## gas-phase electron-impact dissociative ionization e + NbO(OH)3 → NbO(OH)2⁺ + OH + 2e
CCSD(T)//ωB97X-D3(BJ) results
remark: not checked against measurements
thermochemical threshold at 0 K: 12.78 eV